Calculated properties

At the r2SCAN+rVV10 level, C₂H₁₂GaN₂O₁₁P₃ (Cc, monoclinic) shows an elastic modulus c46 of -1.4 GPa. According to r²SCAN, Ca₂NbO₃N (Cmc2₁, orthorhombic) has an elastic modulus c11 of 202 GPa, an elastic modulus c12 of 120 GPa, an elastic modulus c13 of 97.6 GPa, an elastic modulus c22 of 166 GPa, an elastic modulus c23 of 42.6 GPa and an elastic modulus c33 of 176 GPa. At the r²SCAN level, Sr₃Ni₄Ir₂ intermetallic (C2/m, monoclinic) shows an elastic modulus c11 of 124 GPa, an elastic modulus c12 of 35.1 GPa, an elastic modulus c13 of 37.8 GPa, an elastic modulus c22 of 222 GPa, an elastic modulus c23 of 56.0 GPa and an elastic modulus c33 of 114 GPa. According to r²SCAN, GaTaO₄ (gallium tantalum oxide) (Pna2₁, orthorhombic) has an elastic modulus c44 of 111 GPa, an elastic modulus c55 of 79.1 GPa and an elastic modulus c66 of 76.2 GPa. At the r2SCAN+rVV10 level, BiSiTe₃ (R3̄, rhombohedral) shows an elastic modulus c11 of 62.9 GPa, an elastic modulus c12 of 20.2 GPa, an elastic modulus c13 of 11.5 GPa, an elastic modulus c33 of 24.7 GPa, an elastic modulus c44 of 10.1 GPa and an elastic modulus c14 of -0.1 GPa. According to r²SCAN, Ba₅LaSi₆ (barium lanthanum silicide) (Pnma, orthorhombic) has an elastic modulus c44 of 21.6 GPa, an elastic modulus c55 of 24.5 GPa and an elastic modulus c66 of 24.8 GPa. According to r2SCAN+rVV10, BaAu₂SnBi intermetallic (I4̄m2, tetragonal) has an elastic modulus c11 of 88.1 GPa, an elastic modulus c12 of 49.3 GPa, an elastic modulus c13 of 61.4 GPa, an elastic modulus c33 of 79.1 GPa, an elastic modulus c44 of 15.1 GPa and an elastic modulus c66 of 28.0 GPa. At the r2SCAN+rVV10 level, C₆H₅O₇PSSn₂ (P1̄, triclinic) shows an elastic modulus c11 of 39.7 GPa, an elastic modulus c12 of 12.4 GPa, an elastic modulus c13 of 27.6 GPa, an elastic modulus c22 of 27.7 GPa, an elastic modulus c23 of 30.3 GPa and an elastic modulus c33 of 82.2 GPa. According to r²SCAN, K3Mg2H7 (I4/mmm) has an elastic modulus c11 of 58.9 GPa, an elastic modulus c12 of 15.9 GPa, an elastic modulus c13 of 13.9 GPa, an elastic modulus c33 of 51.4 GPa, an elastic modulus c44 of 19.8 GPa and an elastic modulus c66 of 34.8 GPa. At the r²SCAN level, CaTeO₄ (I4₁/a, tetragonal) shows an elastic modulus c16 of -18.4 GPa. At the r²SCAN level, Ti4CuSi4 (C2/m) shows an elastic modulus c44 of 127 GPa, an elastic modulus c55 of 90.0 GPa, an elastic modulus c66 of 94.1 GPa, an elastic modulus c15 of 0.5 GPa, an elastic modulus c25 of -4.5 GPa and an elastic modulus c35 of 8.0 GPa. According to r²SCAN, Sr₂PdGa₃ intermetallic (P6̄m2, hexagonal) has an elastic modulus c11 of 102 GPa, an elastic modulus c12 of 44.5 GPa, an elastic modulus c13 of 35.1 GPa, an elastic modulus c33 of 52.6 GPa and an elastic modulus c44 of 24.6 GPa.